| formula | experiment | method | calculated min. direct gap [eV] |
|---|---|---|---|
| InP | band gap 1.42 eV (zincblende, direct) | HSE06 | 1.034 |